With PBE, we obtain for Ba2AlTaO6 (barium aluminum tantalum oxide) (space group P4/mmm) (+1.8% shear strain between [100] and [001]) (remark: doubtful) a hole effective mass (harmonic mean over directions) of 1.514 m_0.